Computed values

| Compound | System | Method | Remark | Ionisation energy of occupied level 7, counted from the highest, degenerate levels grouped [eV] | Ionisation energy of occupied level 8, counted from the highest, degenerate levels grouped [eV] |
|---|---|---|---|---|---|
| gaseous YI2 | name: yttrium diiodide | G0W0@ωB97X-D3(BJ)//ωB97X-D3(BJ) | not checked against measurements | 33.5 | 33.9 |